Computed values

| Compound | Symmetry | Functional | Mean atomic volume [Å³ per atom] |
|---|---|---|---|
| PdNi | Pmmn | EAM (force field) | 13.1 |